Calculated properties

the gas-phase dissociation Ru(CO)(N2) → Ru(N2) + CO
functional: PBE0-D3(BJ)//ωB97X-D3(BJ)
remark: not checked against measurements
energy required to break the bond at T = 0 K: 2.39 eV

AgPt5Si in P4/mmm, No. 123, r2SCAN lattice parameters and atomic positions
functional: PBEsol
average Fermi velocity: 5.74 ×10⁵ m/s

amorphous oxide with a metal composition of In:Ga:Zn = 1:2:1, Ga atom (bonded to 4 O; 2.71 Å from the defect) at interstitial H (charge -1; as H on metal; nearest metals In at 1.8 Å, Ga at 2.2 Å, Ga at 2.7 Å, Zn at 3.1 Å and In at 3.1 Å)
functional: HSE06 on r2SCAN geometries
remark: such values missed their lab check; a learned potential made the glass; usually not the lowest form at this charge
⁷¹Ga quadrupolar coupling constant C_Q: -23.7 MHz

clean Cu(111), reaction HfCp(NMe2)3 → C11H22HfN3* + H* (by C-H scission; HfCp(NMe2)3 = (cyclopentadienyl)tris(dimethylamido)hafnium) at a full inhibitor layer of aniline (bound by aniline → C6H6N* + ½ H2; 5.4 per nm²), less one molecule per cell,, 1.48 nm² surface unit cell, gas-phase pressure of 10 Pa
functional: transition-state theory on optB88-vdW//r2SCAN+rVV10
remark: not checked against measurements; an unconfirmed saddle; with estimated vibrations
Arrhenius activation energy of the reaction from the adsorbed state at 250 °C: 2.25 eV
common logarithm of the forward reaction rate coefficient (per second, from the adsorbed state) at 250 °C: -9.0
decadic logarithm of the reaction probability per incident molecule at 250 °C: -21.3

Ge, divacancy (V_{Ge}–V_{Ge}), at the measured lattice, charge -1, spin 1/2, about Cs symmetry, nucleus: Ge with 4 Ge at 2.45 to 2.50 Å, 4.48 Å from the atom with the most spin, mean of 2 alike
functional: r2SCAN on HSE06 geometries
remark: this charge is never the stable one; may be spin-contaminated; the isotropic part lacks core polarization
isotropic ⁷³Ge hyperfine constant: -6.69 MHz
anisotropic ⁷³Ge hyperfine coupling constant b (A∥ = a + 2b): -0.96 MHz

layered Ruddlesden-Popper perovskite Ca2ZrO4, stress-free, space group Pbca, the ideal Ruddlesden-Popper cell's axes a ≤ b
functional: r2SCAN+rVV10
remark: this method missed its lab check
soft-mode frequency (E ∥ a): 104 cm^-1
soft-mode frequency ω_s in the b direction: 104 cm^-1
soft-mode wavenumber along c: 199 cm^-1
soft-mode share of the a-axis lattice permittivity: 0.12
Δε_soft/ε_ion along b: 0.12
fraction of the c-axis ionic permittivity due to the soft mode: 0.27

zinc blende SiC, Al interstitial defect, at the energy minimum of the migration path
functional: r2SCAN
remark: not checked against measurements
defect relaxation volume in charge state +3 at E_F = E_VBM: 11.5 Å3
trace of the relaxation volume tensor for q = +3, E_F at the CBM: 10.2 Å3

the aqueous cleavage of the Hf-O bond of Hf(OH)3-OSi(OH)3 (a cluster model of a silicate of Hf) by HF2⁻, 3 further explicit waters, etchant at 1 mol/L, a path on which the metal first binds the new group
functional: LC-ωPBE-D3(BJ)/SMD//B3LYP-D4
remark: this method missed its lab check; rough, as its top isn't a saddle; the metal has fewer neighbors than in many solids, so may react far more easily than its film; the metal may hold too few waters; ωB97M-V's barriers on metals are below measured ones; forms with a further bridge, which can be much lower, were left out
activation free energy at 25 °C (largest rise from the reactants or any earlier minimum): 59.0 kJ/mol
log10 of the per-bond transition state theory rate in s⁻¹ at 25 °C in 1 M etchant: 2.5

amorphous oxide with a metal composition of In:Ga:Zn = 4:2:3, Zn atom (bonded to 4 O; to 5 O without the defect; 2.72 Å from the defect) at an O vacancy (charge +2; the missing O was bonded to 1 In, 1 Ga and 2 Zn; nearest metals Zn at 2.1 Å, In at 2.5 Å, Ga at 2.6 Å, Zn at 2.7 Å and Zn at 3.5 Å)
functional: r2SCAN
remark: not checked against measurements; a learned potential made the glass; includes a lasting rearrangement of the glass; without the cell's charged background, about 0.2 eV higher per unit of positive charge; with the core hole its sign may differ
initial-state Zn 1s core-level binding energy shift relative to the Zn average in the defect-free film: -0.34 eV
initial-state ΔBE(Zn 1s) vs. the same atom without the defect: -0.20 eV

bare W(110), C atom (in C2H5Al; bonded to 3 H and C) of reacted AlEt3 (split into C2H5Al (on W) and 2 × C2H5 (on W)), coverage 0.88 per nm²
functional: PBEsol ΔSCF on r2SCAN+rVV10 geometries
remark: not checked against measurements; other products may be lower; the hole is probably overscreened in this small cell; a charge-transfer final state, so the main line may lie higher
core-level C 1s binding-energy shift (relative to C bonded to 3 H and C in gaseous AlEt3, after adding the adsorbate-free surface's work function): -0.35 eV

layer of N,N'-dimethylacetamidinate adsorbed on Ru(0001), 1.59 nm² cell, Me-amd: N,N'-dimethylacetamidinate
functional: RPBE//rev-vdW-DF2
remark: not checked against measurements; a forced packing, past saturation
average formation energy ΔE_form per adsorbed species at 4.4 adsorbates/nm², with gaseous CH4, NH3 and H2 as references: 6.56 eV

zinc-blende SiGe in F-43m, C on Si's site next to a vacancy of Si, an ordered alloy, charge -1, spin 1/2, about Cs symmetry, nucleus: Si with 4 Ge at 2.39 to 2.50 Å, 4.29 Å from the atom with the most spin, mean of 2 alike
functional: HSE06
remark: the ground state is unsure; may be spin-contaminated; rough, as it's sensitive to the k-mesh; the isotropic part lacks core polarization
²⁹Si principal hyperfine coupling constant (smallest in magnitude): 7.85 MHz
²⁹Si A-tensor principal component of second-largest magnitude: 9.12 MHz
largest-magnitude principal value of the ²⁹Si hyperfine tensor: 15.9 MHz